With rev-vdW-DF2, we obtain for As4S3Se2 (C2/c) (uniaxial [100] strain of -2.4%) a lowest photon energy hν with α ≥ 10 μm⁻¹ of 1.387 eV, a R at 589 nm of 42.44 %, a real part of the complex refractive index at 589 nm of 4.013, a real part of the complex refractive index at 193 nm of 1.566 and an absorption index k at 193 nm of 1.849.

With GGA-PBEsol, we obtain for a sheet of MoS3SeW (uniaxially strained in-plane by -1%, normal to a shortest lattice vector) (remark: doubtful) an electron affinity of 4.16 eV.

With r2SCAN+SOC, we obtain for Nb2Ti3V4 (P-3m1) a DOS near EF (about ±0.2 eV) of 1.186 states/eV per atom.

With HSE, we obtain for Li7Nb12O24 (P-1) (remark: doubtful: the cell isn't fully relaxed) a theoretical bandgap energy of 0.00 eV.

Calculations on Fe6Ge3SiW2 (I4mm) with GGA-PBEsol yield an atomic volume of 11.7 Å3/atom.

With r²SCAN, we obtain for MgS4TeZn4 (I-4m2) a volumetric mass density of 4.119 g cm⁻³, a mean NN distance of 2.394 Å, an a-axis length of 3.966 Å, a unit-cell edge length c of 27.76 Å and a mean bond length between the Zn site and its 4 nearest neighbours of 2.420 Å.

Calculations on NOSn6 (R-3) with LDA (remark: doubtful: it includes the strain energy of another functional's geometry) yield an E_f of 0.11 eV atom⁻¹.

With r²SCAN, we obtain for NiTi2Ge2 (nickel titanium germanide) (C2/m) a DOS near EF (about ±0.2 eV) of 0.632 states/eV per atom.